{"formula": "HfRh4Zn3", "sg": "P4/mmm", "case": "(001) surface, ending in 2 Zn over 2 Rh", "xc": "DFT-r2SCAN", "work function Φ [eV]": 3.66}
{"formula": "Pb2(SO4)F2", "sg": "C2/c, monoclinic", "case": "Dy-on-Pb substitution", "xc": "r2SCAN with HSE06 band edges", "zero-phonon energy for hole capture at a centre of charge -1 [eV]": 3.83, "relaxation energy for hole capture in charge state -1 [eV]": 1.11, "mean phonon energy of the q → q + 1 hole-capture transition with q = -1 [meV]": 32, "lower bound on the Huang–Rhys factor S for hole capture in charge state -1": 35.1, "crossing-point barrier for nonradiative multiphonon hole capture by the center in charge state -1 [eV]": 1.66, "peak photon energy emitted if hole capture by the -1 charge state is radiative [eV]": 2.72}
{"formula": "ruthenium hafnium silicide Ru2HfSi", "sg": "Fm-3m, cubic", "case": "B-on-Si substitution", "xc": "r2SCAN with HSE06 band edges", "(0/-) thermodynamic transition level above the valence band edge [eV]": 0.00, "(0/-) thermodynamic transition level below the conduction band edge [eV]": 0.84}
{"formula": "chalcostibite CuSbS2", "sg": "Pnma, orthorhombic", "case": "Sb antisite on the Cu site", "xc": "r2SCAN+rVV10 with HSE06 band edges", "remark": "further charges may be stable", "(2+/0) thermodynamic transition level above the valence band edge [eV]": 1.02, "(2+/0) thermodynamic transition level below the conduction band edge [eV]": 0.60}
{"formula": "LaSeF", "sg": "P6_3/mmc, hexagonal", "case": "Mg-on-La substitution", "xc": "r2SCAN with HSE06 band edges", "remark": "further charges may be stable", "300 K emission peak width (FWHM) for capture of a CBM electron by the 0 charge state [eV]": 0.41}
{"formula": "Ag2Ga2TeSe3(110) surface", "sg": "C2, monoclinic", "case": "terminated by Ag over Se, from the bulk band edges", "xc": "r2SCAN+rVV10", "CBM depth below vacuum [eV]": 4.40}
{"formula": "MgPtAl intermetallic", "sg": "Pnma, orthorhombic", "case": "(101) slab, terminated by MgPt over Mg", "xc": "DFT-r2SCAN", "work function Φ [eV]": 3.75}
{"formula": "4H-ZnS", "case": "Al-on-Zn substitution, 2a site at (0, 0, 0)", "xc": "DFT-HSE06", "(+/0) thermodynamic transition level above the valence band edge [eV]": 3.37, "(+/0) thermodynamic transition level below the conduction band edge [eV]": 0.04, "expt.": "ZnS (phase not stated): defect level below the conduction band 0.074 eV (single crystal, for Al, shallow donor, thermal ionisation energy), defect level below the conduction band 180 meV (for Al, donor)"}